Crystal  Space group  System  Theory  Remark  Cell spin magnetic moment [μB]  max. atomic spin moment ms [μB]
Ge3TiO8  C2/m, no. 12  bismuth incorporated on the germanium sublattice (Bi_Ge) (site 1 of 2), 11.1% Bi-doped  BLYP  doubtful  0.333  0.063
SnSi2CGe2  P3m1, no. 156  gallium incorporated on the tin sublattice (Ga_Sn) (4-fold site), 16.7% Ga-doped  PBE  doubtful  0.450  0.044
Hf3SSe5  P3m1, no. 156  neutral sulfur vacancy (V_S), 63 atoms per supercell  PBE+D3(BJ)  doubtful: the moment doesn't fit the electron count, so bands are partly filled on this k-mesh  0.526  0.034
Mg2TiGeO6  R3, no. 146  neutral magnesium antisite on the titanium site (Mg_Ti), 40 atoms per supercell  LDA  -  2  0.222
TiPBr  -  neutral bromine vacancy (V_Br) in a sheet, 36 atoms per supercell  r2SCAN+D3(BJ)-ATM  -  0.968  0.087
tantala (Ta2O5)  Cmmm, no. 65  neutral oxygen vacancy (V_O) (site 1 of 3), 28 atoms per supercell  PBEsol  doubtful: the moment doesn't fit the electron count, so bands are partly filled on this k-mesh  1.189  0.257
ordered Ga1.5Al0.5O3  R3, no. 146  neutral aluminum vacancy (V_Al), 40 atoms per supercell  PBE+D3(BJ)  -  3  0.420
ordered SrHf0.5Ti0.5O3  I4/m, no. 87  neutral hafnium vacancy (V_Hf), 40 atoms per supercell  PBEsol+U  -  3.999  0.360
GeSi3  P2/m  neutral Si vacancy (next to 4 Si), 32-atom cell  PBE  doubtful  0.113  0.023
ordered ScIn0.5Ga0.5O3  R3, no. 146  cadmium incorporated on the gallium sublattice (Cd_Ga), 1 in every 4 substituted  r2SCAN  -  0.999  0.116
HfSSe  R3m  P substituting for Se (site 2 of 2), 1 in 8  PBE  doubtful  0.485  0.082
barium peroxide (BaO2)  Immm, no. 71  neutral barium vacancy (V_Ba), 24-atom simulation cell, -1.6% equibiaxial strain parallel to (100)  PBEsol  -  2  0.162